Simulation summary

With r2SCAN, for the best-conducting or the mean polarisation, we obtain for Fe1 Mg5 Rh6 (Immm, no. 71) (remark: above a zero of ε1 at 7.41 eV that is too damped to count) a lowest plasmon energy (best-conducting or mean polarization) of 15.66 eV.
Calculations on Al1 Co1 Mn2 (Fm-3m, no. 225) with r2SCAN, for the best-conducting or the mean polarisation (remark: above a zero of ε1 at 1.28 eV that is too damped to count) yield a lowest plasmon energy (best-conducting or mean polarization) of 16.05 eV.
With r2SCAN, for the best-conducting or the mean polarisation, we obtain for Ni5 Sb1 Zn2 (Cmmm, no. 65) (remark: above a zero of ε1 at 2.70 eV that is too damped to count) a lowest plasmon energy (best-conducting or mean polarization) of 16.70 eV.
With r2SCAN, for the best-conducting or the mean polarisation, we obtain for Sc4PtGa3 (Pmm2) (remark: above a zero of ε1 at 2.88 eV that is too damped to count) a lowest plasmon energy (best-conducting or mean polarization) of 13.94 eV.
Calculations on Sb1 Sc2 Sn1 (R-3m, no. 166) with r2SCAN, for the best-conducting or the mean polarisation (remark: above a zero of ε1 at 1.68 eV that is too damped to count) yield a lowest plasmon energy (best-conducting or mean polarization) of 14.94 eV.
Calculations on Pd3 Sb1 Sn2 (Cmcm, no. 63) with r2SCAN+rVV10, for the best-conducting or the mean polarisation yield a lowest plasmon energy (best-conducting or mean polarization) of 14.66 eV.
Calculations on Sr7In3N2 (Cmmm) (wavelength: 555, thickness: 200) with PBEsol, for the best-conducting or the mean polarisation (remark: above a zero of ε1 at 1.21 eV that is too damped to count) yield a lowest plasmon energy (best-conducting or mean polarization) of 6.69 eV.
With r2SCAN, for the best-conducting or the mean polarisation, we obtain for Co5 Ga2 Mn1 (I4/mmm, no. 139) (remark: above a zero of ε1 at 2.86 eV that is too damped to count) a lowest plasmon energy (best-conducting or mean polarization) of 16.42 eV.
Calculations on Pd7 Te1 (Fm-3m, no. 225) with r2SCAN, for the best-conducting or the mean polarisation (remark: above a zero of ε1 at 0.76 eV that is too damped to count) yield a lowest plasmon energy (best-conducting or mean polarization) of 20.73 eV.
With r2SCAN, for the best-conducting or the mean polarisation, we obtain for Bi3 Te1 Y4 (R-3m, no. 166) (remark: above a zero of ε1 at 0.85 eV that is too damped to count) a lowest plasmon energy (best-conducting or mean polarization) of 15.15 eV.
Calculations on Al1 Li1 Sr3 (Cmcm, no. 63) with r2SCAN+rVV10, for the best-conducting or the mean polarisation yield a lowest plasmon energy (best-conducting or mean polarization) of 9.27 eV.
Calculations on Sb1 Te1 Y2 (R-3m, no. 166) with r2SCAN, for the best-conducting or the mean polarisation yield a lowest plasmon energy (best-conducting or mean polarization) of 1.36 eV.
Calculations on Nd3MnBi5 (P63/mcm) with r2SCAN+rVV10, for the best-conducting or the mean polarisation (remark: above a zero of ε1 at 2.16 eV that is too damped to count) yield a lowest plasmon energy (best-conducting or mean polarization) of 14.47 eV.
Calculations on Fe1 Mn3 (Immm, no. 71) with r2SCAN, for the best-conducting or the mean polarisation (remark: above a zero of ε1 at 0.50 eV that is too damped to count) yield a lowest plasmon energy (best-conducting or mean polarization) of 13.75 eV.
Calculations on Y3Co3Ga8 (Immm) with r2SCAN, for the best-conducting or the mean polarisation (remark: above a zero of ε1 at 0.97 eV that is too damped to count) yield a lowest plasmon energy (best-conducting or mean polarization) of 14.69 eV.
With r2SCAN, for the best-conducting or the mean polarisation, we obtain for SrCu9Ge4 (I4/mcm) (remark: above a zero of ε1 at 0.46 eV that is too damped to count) a lowest plasmon energy (best-conducting or mean polarization) of 15.55 eV.